compound; case; theory; remark; result
amorphous HfO2 on amorphous SiO2; "O atom (bonded to 3 Hf at 1.99 to 2.07 Å; 3.7 Å from the defect's centre; 3.3 Å into the amorphous HfO2 from the other interface) at an O vacancy (charge 0; 5.5 Å into the amorphous HfO2 from the interface) in a stack"; r2SCAN ΔSCF on HSE06 geometries; "atoms' shifts narrowly missed their lab check; one small model of the interface"; core-level O 1s binding-energy shift (relative to the same atom without the defect) -0.04 eV
bare (010) β-Ga₂O₃; "surface O atom (bonded to Ga, and to Ta of the adsorbate; 1.0 Å above the adsorbate-free surface's top heavy atom) beside reacted TaCl5 (split into Cl4Ta (on Ga and O) and Cl (on Ga)), 0.73 nm⁻² coverage"; HSE06 ΔSCF on r2SCAN+rVV10 geometries; "its lab check passed, but had no case like this; the surface is metastable, as it has a lower form; other products may be lower"; "core-level O 1s binding energy (from the vacuum level of the adsorbate-free surface, calibrated to one measured line) 537.25 eV; core-level O 1s binding-energy shift (relative to the substrate's own line) 0.96 eV"
the reaction Al(CH3)2Cl* + RuF5* → Al(CH3)2ClF* + RuF4* on Al/Ru-terminated RuAl(110); -; harmonic transition-state theory on rev-vdW-DF2; "this method missed its lab check on barriers; the path may rise further; only an estimate, as no saddle converged; further bonds break past the saddle"; "log10 of the forward rate constant in s⁻¹ (200 °C, per site at unit coverages) 9.1; log10 of the forward rate constant in s⁻¹ (300 °C, per site at unit coverages) 9.6; log10 of the forward rate constant in s⁻¹ (400 °C, per site at unit coverages) 9.9"
amorphous gallium zinc oxide with an atomic Ga:Zn ratio of 5:1; "O atom (bonded to 3 Ga; 2.80 Å from the defect) at an O vacancy (charge 0; the missing O was bonded to 3 Ga and 1 Zn; nearest metals Ga at 1.6 Å, Ga at 1.8 Å, Ga at 2.1 Å, Zn at 2.7 Å and Ga at 3.5 Å)"; r2SCAN; "not checked against measurements; a learned potential made the glass; with the core hole its sign may differ"; "initial-state O 1s binding-energy shift (relative to its element's mean in the defect-free film) 0.01 eV; initial-state O 1s binding-energy shift (relative to the same atom without the defect) 0.14 eV"
clean W(110); "N atom (bonded to 2 C and Ta; one of 2 alike) of intact adsorbed Ta(NMe2)5, 0.88 nm⁻² coverage"; r2SCAN on r2SCAN+rVV10 geometries; "partly dissociated, with a bond stretched by over 18%; at best metastable, as a reacted form is lower"; "Bader charge of N (ground state) -1.24 e; range of the initial-state N 1s shifts over the like atoms (highest less lowest) 0.13 eV"
hydroxylated α-Al2O3(0001), with 15.3 bridging OH per nm²; "Al atom (in CH3Al; bonded to C, and to 3 O of the surface) of the adsorbed product of the step O-H* + O-AlMe2* → (O)2AlMe* + CH4 (earlier: AlMe3 monomer binds at O-H and loses Me as CH4), coverage 0.73 per nm²"; r2SCAN ΔSCF on r2SCAN+rVV10 geometries; "its lab check passed, but had no case like this; the product may have lower forms"; "core-level Al 2p3/2 binding-energy shift (relative to the substrate's own line) -0.27 eV; initial-state part of the Al 2p3/2 shift (relative to the substrate's own line) -0.61 eV"
a single Na adatom on bare Ge(100), with buckled dimers (p(2×2)); -; transition-state theory on r2SCAN+rVV10; "this method missed its lab check on barriers; it lies within the top layers, so is no ordinary adatom; may depend on the cell and k-mesh; only a scale, as the barrier is under 3 kT"; "rate per path of hopping in the easiest direction (25 °C) 3.4e+11 s⁻¹; rate per path of hopping in the easiest direction (100 °C) 4.8e+11 s⁻¹; rate per path of hopping in the easiest direction (250 °C) 7.1e+11 s⁻¹; rate per path of hopping in the easiest direction (400 °C) 8.8e+11 s⁻¹"
H_i defect in amorphous In-Ga oxide, cation ratio In:Ga = 2:1; averaged over 3 sites with the hydroxyl O coordinated by 1 In and 1 Ga; HSE06; "a learned potential made the glass; not checked against measurements"; lowest single-hop barrier (charge +1, the proton moves to another O) 0.68 eV
low-cristobalite SiO₂(101) carrying 4.9 single (Q³) SiOH groups per 100 Å²; "reaction Ta-O-H* + AlMe3 → Ta-O-AlMe2* + CH4 (next cycle's ligand exchange; following O-H* + TaCl5 → O-TaCl4* + HCl and then O-TaCl4* + H2O → O-TaCl3(OH)* + HCl and then O-TaCl3(OH)* + H2O → O-TaCl2(OH)2* + HCl and then O-TaCl2(OH)2* + H2O → O-TaCl(OH)3* + HCl and then O-TaCl(OH)3* + H2O → O-Ta(OH)4* + HCl; the grafted Ta is bonded to one O and one OH of the surface), slab area 1.63 nm² per cell"; r2SCAN+rVV10; -; "zero-point correction to the activation barrier (from the adsorbed state) -0.09 eV; zero-point correction to the transition-state energy (relative to the separated reactants) -0.01 eV; zero-point correction to the adsorption energy before reaction 0.08 eV; zero-point correction to the reaction energy (from the separated reactants to the separated products) 0.10 eV"
β-Si3N4(0001) with 6.0 Si-H and 6.0 NH per nm²; etch step (*N)2(*NH)SiH + H2O(g) → (*N)(*NH)SiH(OH) + *NH (H2O breaking the Si-N back bond (to *N)), 1.50 nm² cell; transition-state theory on r2SCAN+rVV10; this method missed its lab check on barriers; "log10 of the rate of crossing the barrier in s⁻¹ (from the gas at 1 Torr, per free site, 25 °C) -15.7; log10 of the rate of crossing the barrier in s⁻¹ (from the gas at 1 Torr, per free site, 250 °C) -8.2; log10 of the rate of crossing the barrier in s⁻¹ (from the gas at 1 Torr, per free site, 600 °C) -4.1; log10 of the rate constant of crossing the barrier in s⁻¹ (from the adsorbed state, 25 °C) -11.6; log10 of the rate constant of crossing the barrier in s⁻¹ (from the adsorbed state, 250 °C) -1.6; log10 of the rate constant of crossing the barrier in s⁻¹ (from the adsorbed state, 600 °C) 3.7"
gas-phase dissociation Hf(OMe)4(thf)⁺ → Hf(OMe)4⁺ + THF; thf: tetrahydrofuran; ωB97M-V//ωB97X-D3(BJ); not checked against measurements; dissociation energy at 0 K 1.71 eV
Al₀.₂₅Ga₀.₇₅N capped with Si₃N₄ on its polar surfaces; "Al atom (bonded to 1 H at 1.76 Å and 4 N at 1.93 to 1.98 Å; bonded to the added H; 5.8 Å into the Al0.25Ga0.75N from the interface at the metal face (0001) of Al0.25Ga0.75N) at interstitial H (charge -1; 5.1 Å into the Al0.25Ga0.75N from the interface at the metal face (0001) of Al0.25Ga0.75N) in a stack"; HSE06 ΔSCF; "atoms' shifts narrowly missed their lab check; one small model of the interface; the frozen core made Al's shifts 12% off in test molecules"; core-level Al 2p binding-energy shift (relative to the same atom without the defect) -0.66 eV